First-principles data

We ran rev-vdW-DF2//r2SCAN+rVV10 on the removal of one surface atom as HfF4(g) on reconstructed fluorinated monoclinic HfO2(-111) surface bearing F, after adsorption of 3.1 HF/nm² (1.31 nm^2 surface supercell) (remark: not checked against measurements; a rebuilt layer, which a real surface needn't reach; an upper bound) and found that its ΔE_removal at the most favorable site found, with any ligands drawn from the surface is 2.14 eV.
When the removal of one surface atom as Si(g) on initially bare Si0.5Ge0.5(100), with buckled dimers (p(2×2)), after adsorbing 13.1 O per nm² (1.23 nm² cell) is calculated with r2SCAN+rVV10 (remark: not checked against measurements; a rebuilt layer, which a real surface needn't reach; an upper bound; one random arrangement of the alloy), the ΔE_removal at the most favorable site found, with any ligands drawn from the surface is 6.82 eV.
When the removal of one surface atom as NH3(g) on (10-10) surface of GaN, capped with one NH2 per top-layer Ga and one H per top-layer N, after uptake of 4.1 HF per nm² (0.99 nm^2 surface supercell) is calculated with rev-vdW-DF2//r2SCAN+rVV10 (remark: not checked against measurements; an upper bound), the ΔE_removal at the most favorable site found, with any ligands drawn from the surface is 0.53 eV.
We ran r2SCAN+rVV10 on the removal of one surface atom as RhO2(g) on initially bare Rh(111), after adsorbing 24.1 O per nm² (0.75 nm² cell) (remark: not checked against measurements; a rebuilt layer, which a real surface needn't reach; an upper bound; r2SCAN+rVV10's magnetism here may be an artefact) and found that its ΔE_removal at the most favorable site found, with any ligands drawn from the surface is 6.69 eV.
When the removal of one surface atom as H2O(g) on reorganized amorphous Ta2O5 surface with OH termination after HCl adsorption to a coverage of 3.1 nm⁻² (1.27 nm^2 surface supercell) is calculated with rev-vdW-DF2//r2SCAN+rVV10 (remark: not checked against measurements; an upper bound; one patch of a glass that a learned potential made; the starting surface has a lower form), the ΔE_removal at the most favorable site found, with any ligands drawn from the surface is 0.76 eV.
We ran rev-vdW-DF2//r2SCAN+rVV10 on the removal of one surface atom as Ir(g) on initially bare Ir(100), after adsorbing 0.9 F per nm² (1.18 nm² cell) (remark: not checked against measurements; an upper bound) and found that its ΔE_removal at the most favorable site found, with any ligands drawn from the surface is 8.27 eV.
When the removal of one surface atom as ZrCl4(g) on hydroxylated m-ZrO2(001) [7.5 bridging OH nm⁻², 5.6 OH nm⁻² → Cl] (1.07 nm^2 surface supercell) is calculated with r2SCAN+rVV10 (remark: not checked against measurements; an upper bound), the ΔE_removal at the most favorable site found, with any ligands drawn from the surface is 3.96 eV.
When the removal of one surface atom as SiH3(g) on 4H-SiC(000-1), with one H on each top C atom, after adsorbing 8.1 H per nm² (0.98 nm² cell) is calculated with HSE06//r2SCAN+rVV10 (remark: not checked against measurements; a rebuilt layer, which a real surface needn't reach; an upper bound; on the hexagonally stacked one of this polytype's two terraces), the ΔE_removal at the most favorable site found, with any ligands drawn from the surface is 3.35 eV.
When the removal of one surface atom as SiF2(g) on Si(111)-(2×2) with adatoms and rest atoms, originally bare, with an adsorbed HF density of 7.8 nm⁻² (1.53 nm^2 surface supercell) is calculated with rev-vdW-DF2//r2SCAN+rVV10 (remark: not checked against measurements; a rebuilt layer, which a real surface needn't reach; an upper bound), the ΔE_removal at the most favorable site found, with any ligands drawn from the surface is 1.31 eV.
We ran rev-vdW-DF2//r2SCAN+rVV10 on the removal of one surface atom as H2O(g) on initially bare bixbyite Y2O3(111), after adsorbing 3.1 HBr per nm² (1.94 nm² cell) (remark: not checked against measurements; a rebuilt layer, which a real surface needn't reach; an upper bound) and found that its ΔE_removal at the most favorable site found, with any ligands drawn from the surface is 1.74 eV.
We ran r2SCAN+rVV10 on the removal of one surface atom as Nb(g) on initially clean Nb(110) after adsorption of 6.5 O atoms per nm² (0.92 nm^2 surface supercell) (remark: not checked against measurements; an upper bound) and found that its ΔE_removal at the most favorable site found, with any ligands drawn from the surface is 7.36 eV.
When the removal of one surface atom as RuCl4(g) on RuAl(110) surface carrying 16.0 adsorbed chlorine atoms per nm², with no adsorbates beforehand (1.00 nm^2 surface supercell) is calculated with r2SCAN+rVV10 (remark: not checked against measurements; a rebuilt layer, which a real surface needn't reach; an upper bound; r2SCAN+rVV10's magnetism here may be an artefact), the ΔE_removal at the most favorable site found, with any ligands drawn from the surface is 6.54 eV.
When the removal of one surface atom as SrCl2(g) on restructured, hydroxylated tetragonal-phase SrTiO3(001) slab, SrO-terminated, with OH bridging pairs of Sr and lattice OH, 6.6 OH per square nanometre swapped for Cl (1.21 nm^2 surface supercell) is calculated with HSE06//r2SCAN+rVV10 (remark: not checked against measurements; a rebuilt layer, which a real surface needn't reach; an upper bound), the ΔE_removal at the most favorable site found, with any ligands drawn from the surface is 3.07 eV.
When the removal of one surface atom as CBr4(g) on diamond(100)-(2×1), with one H on each dimer atom, after replacing 11.9 H per nm² by Br (1.01 nm² cell) is calculated with HSE06//r2SCAN+rVV10 (remark: not checked against measurements; a rebuilt layer, which a real surface needn't reach; an upper bound), the ΔE_removal at the most favorable site found, with any ligands drawn from the surface is 4.01 eV.
When the removal of one surface atom as WBr(g) on initially clean W(110) after adsorption of 10.6 Br atoms per nm² (0.85 nm^2 surface supercell) is calculated with r2SCAN+rVV10 (remark: not checked against measurements; an upper bound), the ΔE_removal at the most favorable site found, with any ligands drawn from the surface is 8.02 eV.
We ran r2SCAN+rVV10 on the removal of one surface atom as GeBr4(g) on previously adsorbate-free (110) face of rutile-structure GeO2 in which 2 bromine atoms take the place of each of 5.6 oxygen atoms per nm² (1.07 nm^2 surface supercell) (remark: not checked against measurements; a rebuilt layer, which a real surface needn't reach; an upper bound; sensitive to the slab's thickness) and found that its ΔE_removal at the most favorable site found, with any ligands drawn from the surface is 1.14 eV.